formula; case; method; remark; vacuum level with the adsorbate relative to that of the adsorbate-free surface [eV]
hydroxylated monoclinic HfO2(-111), with 2.3 terminal OH and 2.3 bridging OH per nm²; intact adsorbed O3, coverage 0.76 per nm²; r²SCAN on r²SCAN+rVV10 geometries; -; -0.28
amorphous SiO2 with 4.1 Si-CH3 per nm²; reacted 2,2,6,6-tetramethyl-3,5-heptanedione (enol) (turned into C12H23O2 (with CH3 from the slab, on Si)), coverage 0.34 per nm²; r²SCAN on r²SCAN+rVV10 geometries; "one small patch, and a learned potential made the glass; other products may be lower"; -0.01
Al2O3 (amorphous, 7.2 surface F per nm²); intact adsorbed HCOOH, θ = 0.90 nm⁻²; r²SCAN on r²SCAN+rVV10 geometries; "one small patch, and a learned potential made the glass; the surface is metastable, as it has a lower form"; -0.97
Si(100)(2×1) with 0.5 ML OH and 0.5 ML H paired on each dimer, with OH confined to one side of the row; intact adsorbed GaMe3, θ = 0.85 nm⁻²; r²SCAN on r²SCAN+rVV10 geometries; -; 0.40